DFT results

## tungsten oxide WO3 [Pbcn]
DFT (PBEsol) results
unit-cell edge length a: 7.599 angstrom
cell parameter along the b axis: 7.677 angstrom
unit-cell edge length c: 7.508 angstrom

## ordered In0.125Al0.0625Ga0.8125Sb [Amm2]
hybrid DFT (HSE06) results
unit-cell edge length a: 8.766 angstrom
cell parameter along the b axis: 17.51 angstrom
unit-cell edge length c: 12.36 angstrom